With DSH, we obtain for AgNCO (P21/m) a theoretical largest energy gap near the Fermi level of 5.859 eV and a theoretical gap between the highest occupied and lowest unoccupied levels of 5.859 eV.

Calculations on O-site N (site 3 of 4) in ordered CuIn0.75Ga0.25O2 (No. 10) (1/16 substitution) with r²SCAN yield a theoretical largest energy gap near the Fermi level of 0.637 eV and a theoretical gap between the highest occupied and lowest unoccupied levels of 0.000 eV.

Calculations on a neutral Cd vacancy defect (site 3 of 7) in ordered Cd0.875Zn0.125Se0.125Te0.875 (No. 160) (48-atom host supercell) with HSE (remark: doubtful: the run may have ended in a false, metastable or unconverged electronic or spin state) yield a theoretical largest energy gap near the Fermi level of 0.676 eV and a theoretical gap between the highest occupied and lowest unoccupied levels of 0.000 eV.

With HSE, we obtain for Sn3Ge3Si4 (Cm) a theoretical largest energy gap near the Fermi level of 0.576 eV and a theoretical gap between the highest occupied and lowest unoccupied levels of 0.576 eV.